First-principles data

formula  system  functional  remark  result
Ir(001)/SrF2(110) interface  -  r2SCAN+rVV10 with HSE06 band edges  -  n-type Schottky barrier height 4.85 eV
Si(110) contacted by LaSi, with interfacial In  -  r2SCAN with HSE06 band edges  this method failed its lab check  n-type Schottky barrier height 0.40 eV; p-type Schottky barrier height 0.72 eV
ScSi(010)/Si(001) contact with Ge dopant atoms on interfacial Si sites  1.69 x 10^14 cm^-2  hybrid DFT (HSE06)  the Fermi level reaches a band edge; an idealized interface; the same calculation in r2SCAN failed its lab check  n-type Schottky barrier height -0.01 eV; barrier height for hole injection from the contact 1.16 eV
α-Ga2O3(0001) contacted by PtIn2  -  r2SCAN with HSE06 band edges  this method failed its lab check  n-type Schottky barrier height 0.75 eV; p-type Schottky barrier height 3.87 eV